Computed values

Q: What does DFT-r2SCAN give for tetragonal Ru2NiCu intermetallic in P4/mmm, No. 123?
A: The DOS near EF (about ±0.4 eV) is 1.173 states/eV per atom.

Task: estimate the DFT-PBEsol result for neutral V_Pd in tetragonal PdCuAsO in P4/nmm, No. 129 (32-atom cell).
Answer: DOS near EF (about ±0.4 eV) 0.431 states/eV per atom

Task: estimate the MGGAC result for cubic YAuAgAl intermetallic in F-43m, No. 216.
Answer: DOS near EF (about ±0.4 eV) 0.345 states/eV per atom

Task: estimate the vdW-DF3-opt2 result for tetragonal ordered Al0.25Ga0.75P0.5As0.5 in I4/mmm, No. 139.
Answer: DOS near EF (about ±0.4 eV) 0.486 states/eV per atom